Simulation summary

substitutional P on the W site in amorphous Ta₄₀W₃₅Si₂₅, averaged over sites by r2SCAN (remark: not checked against measurements; a learned potential made the glass; only 1 site gave a value; sites were chosen for an easy hop of the host's atom) -> defect-pair binding energy with a neighbouring V_W (positive: attractive, negative: repulsive) 0.55 eV, ΔE_a vs W self-diffusion, vacancy hop (barrier difference − binding) -1.73 eV
substitutional Si on the W site in amorphous W₂N, averaged over sites by r2SCAN (remark: not checked against measurements; a learned potential made the glass; some hops differ from the host atom's; sites were chosen for an easy hop of the host's atom) -> defect-pair binding energy with a neighbouring V_W (positive: attractive, negative: repulsive) -0.26 eV
Hf on W's site in amorphous W50Si20N30, mean over sites by PBEsol on r2SCAN geometries (remark: not checked against measurements; a learned potential made the glass; some hops differ from the host atom's; only 2 sites gave a value; sites were chosen for an easy hop of the host's atom) -> defect-pair binding energy with a neighbouring V_W (positive: attractive, negative: repulsive) 0.21 eV, ΔE_a vs W self-diffusion, vacancy hop (barrier difference − binding) -0.78 eV
substitutional Ti on the W site in amorphous Ru₄₆W₂₈N₂₆, averaged over sites by r2SCAN (remark: not checked against measurements; a learned potential made the glass; only 2 sites gave a value; sites were chosen for an easy hop of the host's atom) -> defect-pair binding energy with a neighbouring V_W (positive: attractive, negative: repulsive) -0.16 eV, activation barrier for a jump into an adjacent vacant W site 0.66 eV, ΔE_a vs W self-diffusion, vacancy hop (barrier difference − binding) -0.48 eV